SSe3Sn2 (P2_1/m, monoclinic), two-dimensional (2D) nanosheet, 1L by PBEsol+D3(BJ) => calculated band gap 0.81 eV